Computed values

PBEsol run on (101) surface of α-cristobalite SiO2 with 4.9 Q³ silanols/nm², band of the antisymmetric deformation of CH3 bonded to O (6 modes per cell) at the reacting site after the step O-H* + Si(nPr)(OMe)3 → O-Si(OMe)3* + C3H8, 1.6 nm² cell (remark: such values missed their lab check in r2SCAN+rVV10; the product may have lower forms) finished: harmonic wavenumber (intensity-weighted mean) = 1426 cm-1